FeCl4²⁻ ion in water solution, tetrahedral, quintet by B3LYP-D4/C-PCM with no outer waters -> zero-point vibrational energy 8.7 kJ mol⁻¹, symmetric Fe–L stretch frequency (harmonic) 247 cm^-1, Fe coordination number 4
CrO3(O2)²⁻ ion in water solution, tetrahedral, singlet, ligand bound by 1 O; ligand, in any protonation state: peroxide by B3LYP-D4/C-PCM with no outer waters -> zero-point vibrational energy 37.2 kJ mol⁻¹, Cr coordination number 4